Within derived from harmonic phonons (r2SCAN+U, with PBEsol+U's Born charges), orthorhombic FeF2 [Pbca] is found to have a harmonic volumetric heat capacity at 298 K (r2SCAN+U) of 3.24 MJ/(m³·K). rhombohedral Mg2TiSnO6 [R3] (temperature: 300) was studied in Boltzmann equation in PET-MAD, on a structure that the potential relaxed and DFT didn't, where its average κL at 300 K (MLIP, BTE) equals 10.59 W m⁻¹ K⁻¹, its lattice thermal conductivity along the most conductive direction at 300 K from the Boltzmann transport equation with a machine-learned potential equals 10.94 W m⁻¹ K⁻¹, its smallest eigenvalue of κ_lat (ML potential, phonon BTE, T = 300 K) equals 9.91 W m⁻¹ K⁻¹, its anisotropy factor κ_lat(max)/κ_lat(min) at T = 300 K from the BTE with MLIP force constants equals 1.10, its average lattice thermal conductivity without isotope scattering at 300 K from the Boltzmann transport equation with a machine-learned interatomic potential equals 10.77 W m⁻¹ K⁻¹ and its MLIP-BTE average phonon linewidth normalized by frequency at 300 K equals 1.4 %. Within r2SCAN+rVV10, tetragonal Bi3O2SCl3 [P4mm] is found to have an energy separation between the highest and second-highest valence bands at the VBM k-point of 1.37 eV, a smallest splitting between the lowest and next conduction bands near the conduction band minimum of 0.34 eV, a smallest separation ΔE_min to the next band for near-edge hole states of 1.23 eV and an average effective mass of the heavier carrier of 0.29 m₀. CoSc7I12 [R-3] (temperature: 300) was studied in Boltzmann equation in PET-MAD, on a structure that the potential relaxed and DFT didn't, where its wave-like tunneling fraction of κL at 300 K from the Boltzmann transport equation with a machine learning potential equals 13 %, its relative contribution of four-phonon processes to the scattering of heat-carrying modes at 300 K, from the Boltzmann transport equation with a machine-learned potential equals 6 % and its κ-weighted median phonon MFP (MLIP, BTE, 300 K) equals 18.6 nm.